formula  symmetry  case  method  remark  result
reaction RhCl3* + H* → RhCl2* + HCl* on Si-terminated MnP-type RhSi(011) (axes b < a < c) precovered with 15.2 H per nm²  -  periodic surface cell of 1.58 square nanometres  harmonic transition-state theory on r2SCAN+rVV10//rev-vdW-DF2  the same calculation in rev-vdW-DF2 missed its lab check on clean surfaces' barriers; an adsorbed state may be short-lived; the barrier may be too low, as DFT didn't follow the whole path; a lower path may have been missed; may be too fast, as any rise to the separated fragments isn't counted  base-10 logarithm of the per-site forward rate constant in s⁻¹ at 200 °C and unit coverages -0.6; base-10 logarithm of the per-site forward rate constant in s⁻¹ at 300 °C and unit coverages 2.0; base-10 logarithm of the per-site forward rate constant in s⁻¹ at 400 °C and unit coverages 3.8
Y on Ta's site in amorphous TaC  -  mean over sites  r2SCAN  not checked against measurements; a learned potential made the glass; some hops end in hardly any well; some hops differ from the host atom's; sites were chosen for an easy hop of the host's atom  relative activation energy for vacancy hopping vs Ta (barrier difference less binding) -1.67 eV
surface-bound Al(CH3)F2 on aluminum-terminated NiAl(100)  -  -  r2SCAN+rVV10//rev-vdW-DF2  the same calculation in rev-vdW-DF2 missed its lab check on binding energies  Gibbs adsorption energy within the harmonic approximation at 200 °C and 10 Pa -1.59 eV; Gibbs adsorption energy within the harmonic approximation at 300 °C and 10 Pa -1.33 eV; Gibbs adsorption energy within the harmonic approximation at 400 °C and 10 Pa -1.07 eV
ordered Hf0.5Zr0.5O2  No. 7  N_O–N_O pair, polar orthorhombic phase, Hf and Zr in alternate (001) planes, charge -1, spin 1/2, on the O site with 2 Hf and 1 Zr at a mean 2.11 Å and the O site with 2 Hf and 2 Zr at a mean 2.19 Å, about C1 symmetry, nucleus: Hf with 1 N at 2.10 Å and 6 O at 2.11 to 2.25 Å, 2.1 Å from the atom with the most spin  r2SCAN on HSE06 geometries  this charge is never the stable one; the isotropic part lacks core polarization  Hf-177 isotropic HFCC -29.3 MHz; ¹⁷⁷Hf dipolar HFC A_dip (A∥ = A_iso + 2A_dip) 0.66 MHz
a-SiO2 terminated by OH at an areal density of 4.1 nm⁻²  -  band of the umbrella of CH3 bonded to N (one mode per cell) at the reacting site after the step O-H* + (O)2Hf(NEtMe)2* → (O)3Hf(NEtMe)* + HNEtMe (earlier: Hf(NEtMe)4 binds at O-H and loses NEtMe as HNEtMe, then the grafted group loses NEtMe as HNEtMe to another O-H), slab model with a cell area of 1.5 nm²  rev-vdW-DF2  not checked against measurements; one small patch, and a learned potential made the glass; the product may have lower forms  I_IR per cell (E ⊥ surface) 2.2 km/mol
m-HfO2(010) with TiN(001) top and bottom electrodes  -  O atom (bonded to 3 Hf at 2.08 to 2.16 Å and 1 Ti at 2.23 Å; 2.9 Å from the defect's centre; 2.2 Å into the monoclinic HfO2(010) from the electrode's outer plane) at an O vacancy (2.2 Å into the monoclinic HfO2(010) from the electrode's outer plane) in a stack  LAK ΔSCF on r2SCAN geometries  atoms' shifts narrowly missed their lab check; one small model of the interface; the stack has a lower, rebuilt form; the oxide's binding energies are probably too high  O 1s BE (vs. E_F, calibrated to one measured line) 531.57 eV
atomic N on the stepped Ru(10-15) surface  -  1.0 N atoms/nm², most stable site  rev-vdW-DF2  this method missed its lab check on pure metals  adsorption energy of N relative to gas-phase NH3 − 3/2 H2 (negative = exothermic) -0.51 eV
interstitial O near the interface of SiO2 on Si(110)  -  1.2 Å into the Si from interface 2, bonded to 2 Si at charge 0, bonded to 2 Si at charge -2  HISS  one site in one model; one charge is only metastable; its rebonding leaves an atom further out short of a bond; the same calculation in HSE06 missed its lab check  ε(0/-2) − E_VBM, Si 2.82 eV
a-InZnO (In:Zn = 1:2)  -  O atom (bonded to 1 In and 3 Zn; 2.95 Å from the defect) at an O vacancy holding two H (charge 0; as two H on metals; the missing O was bonded to 2 In and 1 Zn; nearest metals Zn at 1.8 Å, In at 1.9 Å, In at 2.4 Å, In at 3.1 Å and Zn at 3.6 Å)  r2SCAN  such values missed their lab check; a learned potential made the glass  ¹⁷O QCC (C_Q) 2.78 MHz; η (EFG) 0.80
near-interface N_O with added F in a-SiO2/a-InGaZnO4 (model 2)  -  depth in a-InGaZnO4 = 3.5 Å, relative to interface 1  HISS  one site in one model; its depth differs with its charge; not checked against measurements  energy required to remove the F atom to a free neutral atom at fixed defect charge -1 2.53 eV; binding energy of F relative to a free F atom (positive if bound), Fermi level at the CBM of amorphous InGaZnO4 4.11 eV
the Mo adatom on Al/Mo-terminated A15 Mo3Al(100)  -  ideal cut, lowest-energy termination  RPBE  the same calculation in r2SCAN missed its lab check on pure metals' adatoms; a lower path may exist; this ideal face wouldn't be stable in equilibrium  migration energy barrier ΔE_m for the slower of two perpendicular axes in the surface plane 2.04 eV; activation energy of diffusion, formation plus migration (along the slower of two perpendicular surface axes, stoichiometric crystal at 300 °C) 2.67 eV; fast-axis migration energy (faster of two orthogonal surface axes) 2.04 eV; activation energy of diffusion, formation plus migration (along the faster of two perpendicular surface axes, stoichiometric crystal at 300 °C) 2.67 eV
amorphous In-Ga-Zn oxide (In:Ga:Zn = 1:2:1)  -  In atom (bonded to 4 O; to 5 O without the defect; 3.11 Å from the defect) at interstitial H (charge -1; as a hydroxyl; nearest metals Ga at 2.4 Å, Ga at 2.5 Å, In at 3.1 Å, Ga at 3.3 Å and Ga at 3.3 Å)  r2SCAN  such values missed their lab check, which had only other elements; a learned potential made the glass; metals trap two of the electrons, and in HSE06 such forms are almost never as stable as charge +1; includes a lasting rearrangement of the glass  ¹¹⁵In nuclear quadrupole coupling constant (C_Q) 347 MHz; η (EFG) 0.31